First-principles data

| crystal | case | method | computed band gap [eV] | lab value |
|---|---|---|---|---|
| AlN | +1.2% [1-100] uniaxial strain | GW (G0W0@PBE) | 5.68 | unstrained AlN (2H, P63mc): band gap = 6.2 eV (300 K) |